formula; symmetry; case; experiment; theory; remark; formation energy [eV per atom]
SrZrxSn1−xO3 (x = 0.625); Pnma; disordered solid solution; -; r²SCAN; -; -3.18
titanium(II) oxide; P-62m; -; TiO (cubic, Fm-3m): formation enthalpy = -519.7 kJ/mol (298 K); r²SCAN; -; -2.80
GaxAs1−xP (x = 0.633); F-43m; disordered solid solution; -; r²SCAN; The cell didn't keep the structure that is given, since its atoms moved up to 0.9 Å from their sites and it was strained by 7%, so its values are those of a distorted form; -0.12
Sr2MnNbO6; I4/m; -; -; r²SCAN; -; -2.96
CaxSr1−xO (x = 0.631); Fm-3m; disordered solid solution; -; r²SCAN; -; -3.10
PbxZn1−xSe (x = 0.756); Fm-3m; disordered solid solution; -; r2SCAN+rVV10; The cell didn't keep the structure that is given, since its atoms moved up to 1.0 Å from their sites, so its values are those of a distorted form; -0.61
α-PbO2-type zinc(II) fluoride; -; -; ZnF2 (P42/mnm): formation enthalpy = -764.4 kJ/mol (298 K, fluorine bomb calorimetry); r²SCAN; -; -2.59
SrPu3Br8; R-3m; -; -; r2SCAN+rVV10; -; -1.91
Ag2HgSnSe4; Pmn21; -; -; r2SCAN+rVV10; -; -0.26
MoxNb1−xSe2 (x = 0.25); P6_3/mmc; disordered solid solution; -; r2SCAN+rVV10; -; -0.93
Y5Ir0.5Rh1.5In4; Pbam; disordered solid solution; -; r²SCAN; -; -0.79
NbBS; R-3m; -; -; r2SCAN+rVV10; -; -1.06